1. CuInTeS (Cc): HSE06 with spin–orbit coupling ni at 600 K 8.2e+14 cm^-3, ni at 900 K 4.6e+16 cm^-3
2. tetragonal Zr3Pd4Bi2Sb2 (I-42m): r²SCAN with spin–orbit coupling (remark: The undoped crystal's own electrons and holes change the coefficient by 10 μV/K or more up to 10¹⁸ per cm³ at 600 K and up to 10¹⁹ at 900 K, and the second set's often at heavier doping and lower temperature too. Those values, of which some even have their sign reversed, hang on the gap, and on giving electrons and holes the same relaxation time. HSE06 gives these bands a gap of 0.78 eV) ni at 600 K 2.1e+17 cm^-3, ni at 900 K 4.1e+18 cm^-3
3. orthorhombic ScCuSi (Pnma): HSE06 with spin–orbit coupling ni at room temperature 8.2e+20 cm^-3, ni at 600 K 9.1e+20 cm^-3, ni at 900 K 1e+21 cm^-3
4. vacancy-ordered double perovskite cesium hexaiodoplatinate(IV): HSE06 with spin–orbit coupling ni at 600 K 5.6e+15 cm^-3, ni at 900 K 3.3e+17 cm^-3